formula	space group	system	theory	vacuum work function [eV]
BaAuGa	P213	(401) surface	r2SCAN+rVV10	3.0
BaRh3Sb2	C2/m	(11-3) surface	r2SCAN	3.5
CrB-type PrNi	-	(010)-oriented surface, nonmagnetic calculation	r2SCAN	2.5
kagome CoSn	-	(10-13)-oriented surface, nonmagnetic calculation	PBEsol	4.6